Simulation summary

With AK13, we obtain for a Zn atom occupying a Ga lattice site (6-fold site) in Ca2Ga2O5 (Ima2, #46) (sublattice concentration 1/8) (remark: doubtful: the moment doesn't fit the electron count, so bands are partly filled on this k-mesh) a net spin magnetic moment per cell of 0.778 μ_B and a largest single-site spin moment (m_max) of 0.119 μ_B.
With HSE06+D3, we obtain for an isolated sheet of ZrICl (C2/m, #12) (1-layer-thick film) a valence band maximum below the vacuum level of 4.59 eV.
With DFT-PBEsol, we obtain for a Pb atom occupying an Y lattice site in YScCu2O2Se2 (P4mm, #99) (sublattice concentration 1/4) a calculated largest gap near EF of 1.153 eV and a calculated highest occupied to lowest unoccupied eigenvalue gap of 0.000 eV.
With DD-PBE0, we obtain for Hf4ZrS10 (P-3m1) a calculated largest gap near EF of 1.662 eV and a calculated highest occupied to lowest unoccupied eigenvalue gap of 1.662 eV.
With DFT-HSE06, we obtain for the (100) facet of Li2RaSiS4 (I-42m, #121) (9.9-Å-thick slab) a valence band maximum below the vacuum level of 6.52 eV.
Calculations on a Ta atom occupying a Nb lattice site (site 2 of 2) in SnNb2MoS8 (P3m1, #156) (sublattice concentration 1/6) with r2SCAN+D3(BJ) (remark: doubtful) yield a net spin magnetic moment per cell of 4.449 μ_B.
Calculations on Zr4Zn2ON (Amm2) with DFT-PBEsol yield an average volume per atom of 15.1 Å3/atom.
Calculations on the (100) surface of Ag2GaBO4 (I-4) (4.8 Å film) with HSE03 yield a calculated band gap Eg of 2.05 eV.
With r2SCAN+rVV10+SOC, we obtain for a Cd atom occupying an In lattice site in Ti4InN (P2_1/m, #11) (sublattice concentration 1/4) an average DOS within approximately ±0.4 eV of the Fermi level of 0.824 states/eV per atom.
With PET-OMat-S (machine-learned potential), we obtain for a neutral Rh-on-Ru antisite in RuRhCo (P3m1) (27-atom cell, from the pure elements) a formation enthalpy of -0.19 eV.
With DFT-PBEsol, we obtain for the (010) facet of La2YIn3Te6 (C2/m, #12) (6.7-Å-thick slab) (remark: doubtful) a WF of 3.51 eV.
With DFT-r2SCAN, we obtain for a Nb atom occupying a Sc lattice site in CaScTiPt2 (I-4m2, #119) (sublattice concentration 1/5) an average DOS within approximately ±0.4 eV of the Fermi level of 0.680 states/eV per atom.
With DFT-PBEsol, we obtain for a Cu atom occupying a Pd lattice site in Fr2PdBr6 (Fm-3m, #225) (sublattice concentration 1/4) (remark: doubtful: the moment doesn't fit the electron count, so bands are partly filled on this k-mesh) a net spin magnetic moment per cell of 1.19 μ_B and a largest single-site spin moment (m_max) of 0.322 μ_B.
Calculations on Ba2IrCu (R3m, #160) with DFT (LDA) yield an average DOS within approximately ±0.4 eV of the Fermi level of 0.624 states/eV per atom.
With HSEsol, we obtain for a Rh atom occupying a Mg lattice site in magnesium cyanamide (MgCN2) (R-3m, #166) (sublattice concentration 1/16) a calculated largest gap near EF of 1.719 eV, a calculated highest occupied to lowest unoccupied eigenvalue gap of 1.226 eV, a net spin magnetic moment per cell of 1 μ_B and a largest single-site spin moment (m_max) of 0.687 μ_B.
With DFT-PBEsol, we obtain for the (101) facet of CeCoSb2 (P4/nmm, #129) (7.8-Å-thick slab) a separation of the film's two opposite outermost atomic planes of 7.325 Å.
Calculations on the (10-10) facet of ScAuIn (P6_3/mmc, #194) (8.3-Å-thick slab) with DFT-PBEsol yield a WF of 3.26 eV.
With PBEsol+DMFT, we obtain for a neutral Ta vacancy in TaFe4Zn (F-43m) (24-atom cell) a largest paramagnetic-state d-shell local moment at long times of 1.315 μ_B and an instantaneous d-shell moment (maximum over sites) of 2.129 μ_B.
With r2SCAN+rVV10, we obtain for the (110) facet of Cs2KCrBr6 (Fm-3m, #225) (7.9-Å-thick slab) a valence band maximum below the vacuum level of 6.02 eV.
Calculations on ordered Au2Si0.5Ge0.5O3 (P1, #1) with M05 yield a calculated band gap Eg of 3.00 eV.
With r2SCAN+rVV10, we obtain for a neutral Ta vacancy (site 1 of 2) in HfTaNbC3 (P3m1, #156) (48 atoms/cell) an average DOS within approximately ±0.4 eV of the Fermi level of 0.360 states/eV per atom.
With DFT-r2SCAN, we obtain for SrYCuSTe2 (Cmcm, #63) a ρ_calc of 5.486 g cm⁻³, a mean NN distance of 2.670 Å, a unit cell dimension a of 4.222 Å, a cell length b of 14.36 Å, a cell parameter along the c axis of 10.53 Å and an average distance from S to its 2 nearest neighbors of 2.438 Å.
Calculations on a Ge atom occupying an In lattice site (next to 3 As and 1 P) in In2Al4P3As3 (P3m1, #156) (sublattice concentration 1/8) with DFT-HSE06 (remark: doubtful: it includes the strain energy of another functional's geometry) yield a substitution energy E_sub of 1.28 eV.
Calculations on the (010) facet of Ba2GeO2S2 (P2_1/m, #11) (9.2-Å-thick slab) with DFT-PBEsol yield a surface energy γ of 0.48 J/m2.